First-principles data

[PET-OMAD-S (machine-learned potential)] TlCdBr3(001) surface [Pnma], 7.6 Å film: surface energy per unit area = 0.11 J/m2
[PET-OMAD-S+D3(BJ) (machine-learned potential)] Y2Zr2O7(010) surface [C2/m], 4.7 Å film: surface energy per unit area = 1.52 J/m2
[PET-OMat-S (machine-learned potential)] La5As4S(110) surface [I4/mmm], 12.1 Å film: surface energy per unit area = 0.56 J/m2
[r2SCAN] Y3Sb2Te(10-10) surface [P-3m1], 11.2 Å film: surface energy per unit area = 1.43 J/m2
[MACE-MPA-0 (machine-learned potential)] Fe2Rh3Cu(10-10) surface [P-3m1], 10.8 Å film: surface energy per unit area = 2.03 J/m2
[PBEsol] Hf5Ru6Sn(001) surface [Immm], 20.4 Å film: surface energy per unit area = 2.72 J/m2
[PBEsol] HfTaAu(100) surface [P4/nmm], 6.9 Å film: surface energy per unit area = 2.41 J/m2
[vdW-DF-cx] TaMoSi [Ima2], (010) surface, 9.0 Å film (remark: doubtful: it includes the strain energy of another functional's geometry): surface energy per unit area = 3.38 J/m2
[HSE06] Nb2NiGe2(100) surface [C2/m], 8.6 Å film (remark: doubtful: it includes the strain energy of another functional's geometry): surface energy per unit area = 2.09 J/m2
[PBEsol] SrSn5Te6(010) surface [C2/m], 13.5 Å film: surface energy per unit area = 0.36 J/m2
[PBEsol] ScZrN2(110) surface [P4/mmm], 6.8 Å film: surface energy per unit area = 1.54 J/m2
[vdW-DF2] Ba4CaZn(101) surface [P4/mmm], 8.0 Å film (remark: doubtful: it includes the strain energy of another functional's geometry): surface energy per unit area = 0.41 J/m2